| Crystal | Symmetry | System | Theory | Peak figure of merit with holes at 300 K for the calculated lattice |
|---|---|---|---|---|
| ilmenite-type CuVO3 | R-3, No. 148 | - | derived from AMSET without the carriers' screening of phonons (r2SCAN's bands fitted to HSE06's, with spin-orbit coupling), and from the phonons' Boltzmann equation (r2SCAN+U) | 0.0861 |
| CsTeSe3 | P2_1/c, No. 14 | - | derived from AMSET without the carriers' screening of phonons (r2SCAN's bands fitted to HSE06's, with spin-orbit coupling), and from the phonons' Boltzmann equation (r2SCAN+rVV10) | 0.177 |
| AgInTeSe | Cc, No. 9 | temperature: 300, bands: hse06, carriers: holes, doping: 19 | derived from AMSET without the carriers' screening of phonons (r2SCAN's bands fitted to HSE06's, with spin-orbit coupling), and from the phonons' Boltzmann equation (r2SCAN+rVV10) | 0.173 |
| Cu2BeSiTe4 | I-42m, No. 121 | - | derived from AMSET without the carriers' screening of phonons (r2SCAN's bands fitted to HSE06's, with spin-orbit coupling), and from the phonons' Boltzmann equation (r2SCAN) | 0.0333 |
| ZnGaON | Pmc2_1, No. 26 | - | derived from AMSET without the carriers' screening of phonons (r2SCAN's bands fitted to HSE06's, with spin-orbit coupling), and from the phonons' Boltzmann equation (r2SCAN) | 0.0059 |